Calculated properties

1. titanium aluminum germanide Ti8Al7Ge (space group #74), distant dopant pair: DFT (r2SCAN) closest separation of the Ge atom pair 4.911 angstrom
2. As6GeIn5Rb6 (space group #12), dopants close together: DFT (r2SCAN) closest separation of the Ge atom pair 3.435 angstrom